Compound & Symmetry & System & Theory & Remark & Result \\
\hline
monoclinic ordered Bi$_2$Se$_{0.5}$S$_{2.5}$ & C2/m, no. 12 & - & r2SCAN+rVV10 & - & density ρ 6.36 g/cm^3; energy above the convex hull of competing phases 102 meV/atom; cohesive energy of the solid 3.18 eV per atom \\
triclinic Ca$_7$Pd$_8$ScTe$_8$O$_{48}$ & P1, no. 1 & - & r2SCANh & - & volume 12.6 Å3/atom \\
trigonal In$_2$Al$_4$O$_9$ (indium aluminum oxide) & P-3c1, no. 165 & Sc interstitial (Sc$_{\mathrm{i}}$) & DFT-r2SCAN & may include the filling of a band, for that concentration alone, with the framework broken & single-atom scandium binding energy in the host -1.85 eV \\
monoclinic Zr$_4$N$_5$ (zirconium nitride) & C2/m, no. 12 & (101) face & DFT-r2SCAN & - & surface formation energy 1.41 J/m² \\